DFT results

Formula	Symmetry	Theory	Result
SrY2Ag3	P4/mmm	DFT (r2SCAN)	elastic constant (C11) 76.2 GPa; elastic constant (C12) 44.4 GPa; elastic constant (C13) 40.4 GPa; elastic constant (C33) 86.4 GPa; elastic constant (C44) 22.4 GPa; elastic constant (C66) 29.8 GPa
CrAu14In	No. 38	DFT (r2SCAN)	site moments (Cr) 3.86 μB
Y4AgBiS8	No. 160	r²SCAN + SOC	r2SCAN gap with the coupling 2.13 eV
C15H14F2N2Si	No. 2	r²SCAN+rVV10 shifted to the HSE06 gap	refractive index at long wavelengths 1.90; electronic permittivity 3.59; refractive index at 589 nm 2.07; birefringence at long wavelengths 0.619; birefringence at 589 nm 0.948; onset of direct absorption at 1 per μm 2.69 eV